Computed values

When C trapped at a vacancy of Ti in TiSi (Pnma) (C next to 2 Si and 3 Ti) is calculated with DFT-r2SCAN (remark: rough, from a coarse k-mesh), the relaxation volume ΔV_rel is 2.8 Å3.
We ran DFT-r2SCAN on Li in an interstitial position (Li_i) in GaN (in the lowest-lying minimum on its diffusion path) (remark: not checked against measurements) and found that its relaxation volume in charge state +1 with the Fermi level at the valence band maximum is 5.3 Å3 and its relaxation volume for q = +1, EF at the CBM is 11.0 Å3.
When Ni on a lattice site (Ni_Pt) in Pt is calculated with RPBE (remark: the same calculation in PBEsol missed its lab check), the relaxation volume ΔV_rel is -3.7 Å3, the dE_f/dε for biaxial strain in the (111) plane, tension positive is 40 meV/% and the dE_f/dε (uniaxial stress ∥ [100], tensile ε > 0) is 9 meV/%.
When Zr on Al's site in Al3Zr (I4/mmm) (the 4c Al site, D023 structure) is calculated with DFT-r2SCAN, the defect relaxation volume (200-site supercell) is 12.7 Å3, the distance from the point-defect atom to the closest aluminum atom is 2.86 Å and the Bader charge of the Zr defect atom is 0.68 e.
When an Os-on-Al antisite (Os_Al) in Os2Al3 (I4/mmm) (2-fold Wyckoff position with site symmetry 4/mmm) is calculated with DFT-r2SCAN, the defect relaxation volume (125-site supercell) is 2.3 Å3, the Bader charge on the Os antisite is -0.08 e and the magnetic moment of the antisite Os atom is 1.29 μ_B.
When Al on Zr's site next to N on O's site in HfZrO4 (Pc) (an ordered alloy, in its lowest form at each charge) is calculated with DFT-r2SCAN (remark: not checked against measurements), the relaxation volume in charge state +1 with the Fermi level at the valence band maximum is 1.1 Å3 and the relaxation volume for q = +1, EF at the CBM is 3.1 Å3.
When C on O's site next to interstitial Li in monoclinic HfO2 (P21/c) (in its lowest form at each charge) is calculated with DD-r2SCAN (remark: not checked against measurements), the V_rel (q = 0) is 8.1 Å3.
We ran DFT-r2SCAN on Pd on a lattice site (Pd_Si) in Si (charge-state-specific ground-state geometry) (remark: the spin is unsure) and found that its relaxation volume in charge state -1 with the Fermi level at the valence band maximum is -1.9 Å3, its relaxation volume for q = -1, EF at the CBM is 0.9 Å3, its lower bound over defect orientations of the formation energy change per unit tensile biaxial strain in the (001) plane, charge -1, Fermi level at VBM is -105 meV/%, its max. slope of formation energy vs. (001) biaxial tensile strain across orientational variants of the defect, q = -1, EF = VBM is 74 meV/%, its strain sensitivity of the defect formation energy under [110] uniaxial tensile stress, signed minimum over orientations (q = -1, Fermi level at VBM) is -98 meV/% and its maximum strain derivative of the defect formation energy over orientations, uniaxial tension along [110], charge state -1, Fermi level at the VBM is 35 meV/%.
We ran r2SCAN (VASP) on Ta_Al at the (111) APB in Al3Sc (Pm-3m) (displacement vector 1/2[1-10]) and found that its relaxation volume far from the fault is 5.9 Å3.
When an O–vacancy defect pair (O_i–V_Ge) in zinc-blende Si0.5Ge0.5 (ordered alloy, ground-state structure in each charge state) is calculated with DFT-HSE06 (remark: not checked against measurements), the V_rel (q = 0) is -18.0 Å3, the minimum dE_f/dε over defect orientations for biaxial tensile strain in the (001) plane, charge state 0 is 13 meV/%, the upper bound over defect orientations of the formation energy change per unit tensile biaxial strain in the (001) plane, defect charge 0 is 345 meV/%, the lowest slope of formation energy vs. tensile strain among defect orientations, uniaxial stress along [110], charge 0 is 6 meV/% and the maximum ∂E_form/∂ε over orientations, uniaxial tension along [110] with lateral relaxation, charge state 0 is 176 meV/%.
We ran DFT-r2SCAN on B in an interstitial position (B_i) in Ni2Si (Pnma) and found that its defect relaxation volume (192-site supercell) is 9.9 Å3, its distance from the point-defect atom to the closest nickel atom is 1.87 Å and its Bader charge of the B defect atom is -0.67 e.
We ran DFT-PBEsol on H in an interstitial position (H_i) in ZnTe (in the lowest-lying minimum on its diffusion path) (remark: a rival form or path lies close; not checked against measurements) and found that its relaxation volume in charge state +1 with the Fermi level at the valence band maximum is 17.6 Å3 and its relaxation volume for q = +1, EF at the CBM is 32.6 Å3.
We ran DFT-r2SCAN on Mo vacancy in Al8Mo3 (C2/m) (site of multiplicity 4 and symmetry m, cell with β = 101°) and found that its defect relaxation volume (99-site supercell) is -1.2 Å3.
We ran DFT-r2SCAN on interstitial C (C_i) diffusion in Pd (Fm-3m) (at the highest-energy saddle point for 3D diffusion, C coordinated by 4 Pd) (remark: run without spin, though r2SCAN would give the crystal moments; rough, from a coarse k-mesh) and found that its relaxation volume ΔV_rel is 10.8 Å3.
We ran DFT-r2SCAN on interstitial B (B_i) diffusion in Mo (Im-3m) (at the highest-energy saddle point for 3D diffusion, B coordinated by 4 Mo) (remark: rough, from a coarse k-mesh) and found that its relaxation volume ΔV_rel is 10.1 Å3.
When Al vacancy in Al3V (I4/mmm) (site of multiplicity 2 and symmetry 4/mmm, D022 structure) is calculated with DFT-r2SCAN, the defect relaxation volume (108-site supercell) is -2.3 Å3.
When interstitial O (O_i) diffusion in IrAl (Pm-3m) (highest-energy TS for 3D migration, O coordination: 2 Al + 1 Ir) is calculated with DFT-r2SCAN (remark: the real crystal is probably full of vacancies, unlike this ideal one; rough, from a coarse k-mesh), the relaxation volume ΔV_rel is 12.4 Å3.
When Sc substituting for Co (Sc_Co) in fluorite-type CoSi2 (Fm-3m) is calculated with DFT-PBEsol (remark: not checked against measurements), the relaxation volume ΔV_rel is 14.6 Å3, the (dE_f/dε_∥)_min over orientations, (001) biaxial strain, tension positive is -462 meV/%, the upper bound over defect orientations of the formation energy change per unit tensile biaxial strain in the (001) plane is 23 meV/%, the dE_f/dε for uniaxial stress ∥ [100] (ε > 0 in tension, min. over orientations) is -143 meV/% and the highest slope of formation energy vs. tensile strain among defect orientations, uniaxial stress along [100] is 158 meV/%.
We ran DFT-HSE06 on Mg substituting for Si (Mg_Si) in 4H-SiC (P63mc) (charge-state-specific ground-state geometry) (remark: not checked against measurements) and found that its relaxation volume in charge state -2 with the Fermi level at the valence band maximum is 8.1 Å3, its relaxation volume for q = -2, EF at the CBM is 7.3 Å3, its strain derivative of the defect formation energy, dE_f/dε, for biaxial tension in the (001) plane, q = -2, EF at the VBM is -163 meV/% and its first derivative of the defect formation energy with respect to tensile strain, [100] uniaxial stress, q = -2, Fermi level pinned at the top of the valence band is -64 meV/%.
We ran DFT-r2SCAN on Ga on Zn's site next to Zn on Ga's site in InGaZnO4 (P2/m) (with its cations ordered, in its lowest form at each charge) (remark: not checked against measurements) and found that its V_rel (q = 0) is 0.4 Å3, its dE_f/dε for biaxial strain in the (001) plane, tension positive, q = 0 is 9 meV/% and its ∂E_form/∂ε for [100] uniaxial loading with free lateral relaxation, tensile strain positive, charge 0 is 17 meV/%.
We ran DD-r2SCAN on interstitial O in C (Fd-3m) (in its lowest form at each charge) and found that its V_rel (q = 0) is 9.8 Å3, its minimum dE_f/dε over defect orientations for biaxial tensile strain in the (001) plane, charge state 0 is -511 meV/%, its upper bound over defect orientations of the formation energy change per unit tensile biaxial strain in the (001) plane, defect charge 0 is -509 meV/%, its lowest slope of formation energy vs. tensile strain among defect orientations, uniaxial stress along [110], charge 0 is -462 meV/% and its maximum ∂E_form/∂ε over orientations, uniaxial tension along [110] with lateral relaxation, charge state 0 is -44 meV/%.
We ran DFT-r2SCAN on interstitial C in diamond-cubic Ge (Fd-3m) (in the lowest form on its migration path) (remark: this method missed its lab check) and found that its V_rel (q = 0) is 13.3 Å3.
When Mg substituting for Al (Mg_Al) in sapphire (Al2O3) (charge-state-specific ground-state geometry) is calculated with DD-r2SCAN (remark: not checked against measurements), the relaxation volume in charge state +1 with the Fermi level at the valence band maximum is 7.3 Å3 and the relaxation volume for q = +1, EF at the CBM is 15.4 Å3.
When Mg substituting for Zr (Mg_Zr) in monoclinic ZrO2 (P21/c) (charge-state-specific ground-state geometry) is calculated with DD-r2SCAN (remark: not checked against measurements), the V_rel (q = 0) is 0.6 Å3, the dE_f/dε for biaxial strain in the (001) plane, tension positive, q = 0 is 43 meV/% and the ∂E_form/∂ε for [100] uniaxial loading with free lateral relaxation, tensile strain positive, charge 0 is -44 meV/%.